| Crystal | Symmetry | System | Method | Remark | Magnetic moment [μB/atom] |
|---|---|---|---|---|---|
| MnFe3 | Cmmm | - | RPBE | - | 1.85 |
| MoVS3Se | P3m1 | -3.6% biaxial strain in the (0001) plane, other dimensions held | PBE+D3(BJ) | - | 0.09 |
| orthorhombic Ni2Co3Fe3 | Pmmm, orthorhombic | under an applied pressure of 4 GPa | DFT (PBEsol) | - | 1.65 |
| orthorhombic PtEuCl4 | Pbcn, orthorhombic | - | PBE+U | - | 1.17 |
| ilmenite-type manganese metastannate | - | under an applied pressure of 6 GPa | PBEsol+U | - | 0.00 |
| trigonal CoRh | P-3m1, trigonal | +1% axial strain in the [11-20] direction | PW91 | - | 0.00 |
| triclinic FeBe3CsF9 | P1, triclinic | - | PBE+U | - | 0.29 |
| tetragonal Al2FeLa3O9 | P4/mmm, tetragonal | -3.6% (001) biaxial strain | DFT (PBEsol) | - | 0.16 |
| tetragonal NiPtFe6 | P4/mmm, tetragonal | biaxially strained by +2% in the (001) plane, cell otherwise fixed | DFT (PBEsol) | - | 2.16 |
| PbFe2GeI2 | - | freestanding sheet, in the unit cell of Al2PbGeI2 | DFT (PBEsol) | - | 0.86 |
| NiPd | P4mm | - | SCAN | - | 0.56 |
| tetragonal Cr2Hg2OF6 | I41/amd, tetragonal | - | r2SCAN meta-GGA | - | 0.00 |
| orthorhombic Ni2CoFe | Pmm2, orthorhombic | - | DFT (PBE) | - | 1.43 |
| orthorhombic TaTi2HfO8 | Cmmm, orthorhombic | - | DFT-LDA | - | 0.00 |
| tetragonal AlMn3 | I4/mmm, tetragonal | -1% (001) biaxial strain | r2SCAN meta-GGA | - | 0.50 |
| cubic SnCoLa2O6 | Fm-3m, cubic | under an applied pressure of 10 GPa | r2SCAN meta-GGA | - | 0.29 |
| tetragonal NbRuBa2O6 | P4/mmm, tetragonal | +1% (001) biaxial strain | DFT (PBE) | - | 0.13 |
| monoclinic Cu3GeO4 | Cm, monoclinic | - | DFT (PBE) | - | 0.14 |
| hexagonal praseodymium(III) oxide | - | -4.5% axial strain in the [1-100] direction | DFT (PBE) | - | 0.80 |
| trigonal CrHf2N3 | P-3m1, trigonal | +1.5% (0001) biaxial strain | DFT (PBE) | doubtful | 0.34 |
| tetragonal MoCeBa2Se6 | P4/mmm, tetragonal | - | DFT (PBEsol) | doubtful | 0.15 |
| tetragonal SnZnCo2 | P4/mmm, tetragonal | ferromagnetic order | DFT-LDA | - | 0.00 |
| CoC2N2S2 | - | freestanding sheet | DFT-LDA | - | 0.14 |
| cubic FeKRb2F6 | - | - | WC | - | 0.50 |